Computed values

| compound | symmetry | functional | remark | effective mass of electrons [m₀] |
|---|---|---|---|---|
| BaSrHf2O6 | Imm2 | DFT-PBE | - | 0.59 |
| AlScO3 | C2/m | mBJ | doubtful | 1.81 |
| TiZr2Si3O12 | P2 | SCAN | - | 2.09 |
| tetragonal BiOI | - | GLLB-SC | - | 0.37 |
| CdSiO3 | R32 | AM05 | - | 0.25 |
| Sc2AlInN4 | Cm | DFT-PBE | - | 0.53 |
| SiGe3N4O2 | P1 | DFT-PBEsol | - | 0.38 |
| Li2Ag2SO | Immm | DFT-PBE | - | 0.35 |
| W2ZrHfO10 | P1 | DFT-PBE | - | 1.28 |
| LaKC2O6 | Cm | DFT-PBEsol | doubtful | 5.11 |
| BiSbSeTe2 | R3m | GLLB-SC | doubtful: the gap is so narrow that the bands may be inverted | 0.14 |
| In2SeS | P-3m1 | PBEsol+D3 | - | 0.08 |
| β-Sn3N4 | - | DFT-PBE | - | 0.10 |
| GaAl2In5Te8 | C2 | DFT-PBEsol | doubtful: the gap is so narrow that the bands may be inverted | 0.16 |
| In6Te2Se3S | Cm | PBE+D3(BJ) | - | 0.08 |
| YSc2AlO6 | R3 | DFT (LDA) | - | 1.61 |